Calculated properties

CCSD(T)//ωB97X-D3(BJ) gives the gas-phase ligand exchange ScBr3 + Ga(CH3)3 → Sc(CH3)Br2 + Ga(CH3)2Br (remark: not checked against measurements) an enthalpy change of the reaction at 298 K of 63.3 kJ mol⁻¹.
DD-PBE0 + transition-state theory with r²SCAN prefactors gives hydrogen interstitial defect in amorphous In-Hf-Zn oxide of metal composition In:Hf:Zn = 3:1:2 (per-site values, averaged) (remark: a learned potential made the glass; not checked against measurements; leaves out hops that are too fast for the theory, which lowers the mean) a log10 of the proton hop rate (s⁻¹) to another O, lowest-barrier hop, charge state +1, 400 °C of 8.5.
transition-state theory on r²SCAN+rVV10 gives isolated Ru(ads) on biaxially strained Pt(111) (ε = −3%, compressive) (remark: not checked against measurements; only a scale, as the barrier is under 3 kT) an adatom hop rate per path along the easy diffusion direction at 400 °C of 2.2e+11 s⁻¹.
optB88-vdW//rev-vdW-DF2 predicts that the elementary step CH3CH2OH* → CH3CH2O* + H* on EtCp-covered Rh(111) (1.9 EtCp nm⁻²) (1.57 nm² of surface per periodic cell) (remark: the same calculation in rev-vdW-DF2 missed its lab check on clean surfaces' barriers; any barrier to entering the layer is left out) has a transition-state energy relative to the gas-phase reactant of -0.03 eV.